* BeCu₂SiTe₄ (I4̄2m), Mn atom occupying a Cu lattice site (Mn_{Cu}), sublattice concentration 1/8: r2SCAN+rVV10 substitution energy 0.2 eV
* gamma-TiAl (P4/mmm), Zr atom occupying a Ti lattice site (Zr_{Ti}), sublattice concentration 1/16: PET-MAD-S 1.6 (machine-learned potential) substitution energy 0.1 eV
* B20 CoSi (P213), Mn substituting for Si, 1 in 16: PET-OMat-S (machine-learned potential) substitution energy 1.4 eV
* ScHfRuCo (F-43m), Rh substituting for Co, 1 in 8: SevenNet-l3i5 (machine-learned potential) substitution energy -1.2 eV
* beta-Lu₂Si₂O₇, Re atom occupying a Si lattice site (Re_{Si}), sublattice concentration 1/6: DFT-PBEsol (remark: doubtful: two programs disagree under PBEsol) substitution energy 7.4 eV
* hcp Fe, Ir at a substitutional site (Ir_{Fe}), sublattice concentration 1/36: DFT-r2SCAN (remark: doubtful: it includes the strain energy of another functional's geometry) substitution energy -4.5 eV
* Sr₄Zn₂AlSi₅ (P6̄m2), Ag atom occupying a Zn lattice site (Ag_{Zn}), sublattice concentration 1/6: PET-MAD-S 1.6 (machine-learned potential) (remark: doubtful: the cells may differ in a second way, such as a distortion that only some of them made, so their differences needn't come from the stated change) substitution energy 0.4 eV
* MgAg4Al2 (R-3m), In substituting for Mg, 1 in 4: DFT-r2SCAN substitution energy 0.9 eV
* Cu3Zn (P63/mmc), Au substituting for Zn, 1 in 6: DFT-r2SCAN substitution energy 0.2 eV
* wurtzite-derived Mg₂PN₃, Pb atom occupying a P lattice site (Pb_{P}), sublattice concentration 1/8: PBEsol+D3(BJ) (remark: doubtful: it includes the strain energy of another functional's geometry) substitution energy 8.1 eV
* TaCr2 (Fd-3m), Nb substituting for Cr, 1 in 16: r2SCAN-L (remark: doubtful: it includes the strain energy of another functional's geometry) substitution energy 0.7 eV
* Cr3Si-type V₃Pt, Zr atom occupying a vanadium lattice site (Zr_{V}), sublattice concentration 1/24: DFT-HSE06 substitution energy 0.4 eV
* Sr2ZnTeO6 (C2/m), Ag substituting for Zn, 1 in 4: DFT-HSE06 substitution energy 4.1 eV
* A15 Ta₃Sn, Cr atom occupying a Sn lattice site (Cr_{Sn}), sublattice concentration 1/8: DFT-PBEsol substitution energy 0.5 eV
* CaS₂O₆, Na atom occupying a Ca lattice site (Na_{Ca}) in a sheet, sublattice concentration 1/4: SevenNet-0 (machine-learned potential) substitution energy 3.7 eV
* NbSnS3Se (P3m1), Bi substituting for Sn (next to 6 S), 1 in 6: MACE-MPA-0 (machine-learned potential) (remark: doubtful: it includes the strain energy of another functional's geometry) substitution energy 1.2 eV
* D022 NbPd₃ (I4/mmm), Hf atom occupying a Pd lattice site (Hf_{Pd}) (site 1 of 2), sublattice concentration 1/27: r2SCAN-L (remark: doubtful: it includes the strain energy of another functional's geometry) substitution energy 0.3 eV
* Ni₅Cu₃In₄ (P2/m), Al atom occupying an In lattice site (Al_{In}) (next to 3 Cu and 7 Ni), sublattice concentration 1/8: DFT-PBEsol substitution energy -1.1 eV
* KAgCO₃ (Ibca), Si atom occupying a C lattice site (Si_{C}), sublattice concentration 1/4: DFT-r2SCAN substitution energy -2.1 eV
* ZrSeTe (Cm), As atom occupying a Te lattice site (As_{Te}) (site 1 of 4), sublattice concentration 1/12: rVV10 substitution energy 0.8 eV
* CuO (P4₂/mmc), Au atom occupying a Cu lattice site (Au_{Cu}), sublattice concentration 1/16: DFT (LDA) (remark: doubtful: it includes the strain energy of another functional's geometry) substitution energy 1.4 eV
* Ba2Au4Sn3Sb (C222), Cs substituting for Ba, 1 in 6: PET-MAD-S 1.6 (machine-learned potential) substitution energy 2.1 eV
* Sc₃IrO₆ (R3̄), Ca atom occupying a Sc lattice site (Ca_{Sc}), sublattice concentration 1/12: MACE-MPA-0+D3(BJ) (machine-learned potential) substitution energy 1.4 eV
* Zr2TiSi2 (P4/mbm), Sc substituting for Ti, 1 in 6: r2SCAN+SOC substitution energy 0.1 eV
* CaLa₂Pd₃ (P4/mmm), Y atom occupying a La lattice site (Y_{La}), sublattice concentration 1/8: r2SCAN+D3(BJ)-ATM substitution energy -0.2 eV
* LiIrSn₄ (Fmmm), Cu atom occupying a Li lattice site (Cu_{Li}), sublattice concentration 1/4: DFT-PBEsol substitution energy 1.2 eV
* ZnTe (F-43m), P substituting for Zn, 1 in 16: SevenNet-l3i5 (machine-learned potential) substitution energy 1.8 eV
* SbS₂ (C2/m), Te atom occupying a Sb lattice site (Te_{Sb}) (site 2 of 2), sublattice concentration 1/12: HSE06+D3(BJ) substitution energy 2.0 eV
* Sb₂Te₃ (Fdd2), Pb atom occupying a Sb lattice site (Pb_{Sb}), sublattice concentration 1/12: DFT (LDA) (remark: doubtful: it includes the strain energy of another functional's geometry) substitution energy -0.1 eV
* Ca₅Pd₂ (P1̄), Zr atom occupying a Ca lattice site (Zr_{Ca}) (4-fold site), sublattice concentration 1/20: r2SCAN+rVV10+SOC (remark: doubtful: it includes the strain energy of another functional's geometry) substitution energy 0.8 eV
* BaSrMgTaO6 (F-43m), K substituting for Sr, 1 in 4: DFT-PBEsol substitution energy 4.3 eV
* Ca2MgZn4Al3 (C222), Ni substituting for Al (5-fold site), 1 in 9: DFT-r2SCAN (remark: doubtful: it includes the strain energy of another functional's geometry) substitution energy 0.6 eV